Computed values

bare AlN(10-10), Cl atom (bonded to Cl, and to Al of the surface) of intact adsorbed Cl2, coverage 1.08 per nm² | r2SCAN+rVV10 (remark: at best metastable, as a reacted form is lower) | chlorine–chlorine bond length: 2.24 Å | Cl(adsorbate)-Al(surface) bond distance: 2.24 Å | Δz above the uppermost heavy atom of the adsorbate-free surface: 2.0 Å